Simulation summary

According to DFT (r2SCAN), Y2PtCuAl4 (Amm2) has an average Bader volume of Y of 15.9 Å^3, an average Bader volume of Pt of 35.9 Å^3, an average Bader volume of Cu of 24.9 Å^3 and an average Bader volume of Al of 13.9 Å^3. At the DFT (r2SCAN) level, BaZrWN4 (P21/m) shows an average Bader volume of Ba of 26.9 Å^3, an average Bader volume of Zr of 11.7 Å^3, an average Bader volume of W of 11.8 Å^3 and an average Bader volume of N of 17.3 Å^3. At the r2SCAN+rVV10 level, CsLaCuCl5 (C2/c) shows an average Bader volume of Cs of 38.9 Å^3, an average Bader volume of La of 20.9 Å^3, an average Bader volume of Cu of 15.5 Å^3 and an average Bader volume of Cl of 34.9 Å^3. According to DFT (r2SCAN), Ni2ZrGe (Cmcm) has an average Bader volume of Ni of 14.0 Å^3, an average Bader volume of Zr of 13.5 Å^3 and an average Bader volume of Ge of 15.6 Å^3. According to DFT (r2SCAN), Ca2Ni3 (Cmce) has an average Bader volume of Ca of 14.1 Å^3 and an average Bader volume of Ni of 20.2 Å^3. At the r2SCAN+U level, Li2CuRuF8 (Cmmm) shows an average Bader volume of Li of 3.0 Å^3, an average Bader volume of Cu of 9.3 Å^3, an average Bader volume of Ru of 10.4 Å^3 and an average Bader volume of F of 13.3 Å^3. At the DFT (r2SCAN) level, MnRu3Al4 (I4/mmm) shows an average Bader volume of Mn of 13.8 Å^3, an average Bader volume of Ru of 23.6 Å^3 and an average Bader volume of Al of 5.7 Å^3. According to DFT (r2SCAN), CsEuZnO3 (Cmcm) has an average Bader volume of Cs of 35.0 Å^3, an average Bader volume of Eu of 15.8 Å^3, an average Bader volume of Zn of 10.8 Å^3 and an average Bader volume of O of 17.0 Å^3.